Compound & Case & Method & Remark & 200 °C forward rate constant, log10(k/s⁻¹) & 300 °C forward rate constant, log10(k/s⁻¹) & 400 °C forward rate constant, log10(k/s⁻¹) \\
\hline
bond-breaking step RhCl(PF₃)₂* → Rh(PF₃)₂* + chlorine adatom on rhodium (211) with a preadsorbed CH₃ density of 7.9 nm⁻² & slab cell with a surface area of 1.78 nm² & harmonic transition-state theory on rev-vdW-DF2 & this method missed its lab check on clean surfaces' barriers; the layer rearranges into a higher form than its reference, and a lower one may exist; a pose with a barely broken bond is lower; an adsorbed state may be short-lived; the barrier may be too high, as the path starts above the reactants' lowest state; the saddle has no imaginary mode on a rigid slab; the search may have missed a lower arrangement of the layer; may be too fast, as any rise to the separated fragments isn't counted & 6.1 & 7.2 & 8.0 \\